We ran r2SCAN on a H interstitial defect (H_{i}) in cubic diamond (C) (D_3d configuration in charge state 0) and found that its mean distance from H to 2 C neighbours (for the defect's H) is 1.130 Å and its net spin moment is 1 μB.